| Formula | Space group | Case | Method | Remark | Result |
|---|---|---|---|---|---|
| NaCrTe2 | R-3m, No. 166 | on the lattice of AgCrTe2 | r2SCAN | - | average nearest-neighbor distance 2.707 Å; avg. NN distance at the Na site (2 neighbors) 2.714 Å |
| Sc2RuPt | Fm-3m, No. 225 | - | vdW-DF-C09 | - | elastic stiffness coefficient c44 72.61 GPa; Poisson's ratio (Voigt–Reuss–Hill average) 0.328; polycrystalline longitudinal sound velocity 5.066 km s⁻¹; transverse sound velocity vt of the polycrystalline aggregate 2.561 km s⁻¹; elastic Debye temperature θD 336.2 K |
| MoFe5 | P-62m, No. 189 | - | r2SCAN | doubtful: it includes the strain energy of another functional's geometry | formation energy per atom 0.52 eV/atom |
| Cs2TaOI5 | I4mm, No. 107 | - | MACE-MPA-0 (machine-learned potential) | - | formation energy per atom -1.44 eV/atom |
| Ta2Cr3 | I4/mmm, No. 139 | on the lattice of V2Cr3 | MS-B86bl | - | DOS near EF (about ±0.2 eV) 0.538 states/eV per atom |
| Cs2CdSe2 | Ibam, No. 72 | - | PBEsol | - | theoretical min. direct gap 2.014 eV |
| ZrTlAl2 | P4/mmm, No. 123 | - | vdW-DF2 | doubtful | average vF 5.736 10⁵ m/s |
| Ga2BN2Sb | P3m1, No. 156 | - | HSE06 | - | DOS near EF (about ±0.4 eV) 0.085 states/eV per atom |